| Crystal | Method | Remark | Enthalpy of the singlet transition state for step 1 of 2 relative to the separated reactants at 298 K [kJ/mol] |
|---|---|---|---|
| the gas-phase ligand exchange Ti(CH3)2Cp2 + AlH3 → TiH(CH3)2Cp + AlH2Cp | PW6B95-D3(BJ)//ωB97X-D3(BJ) | not checked against measurements | 21.7 |
| gas-phase formation of Mo(CH2CHCH2)3Cl and CH3CHCH2 from Mo(CH2CHCH2)4 and HCl by protonolysis | ωB97M-V//ωB97X-D3(BJ) | this method missed its lab check on activation energies | 86.4 |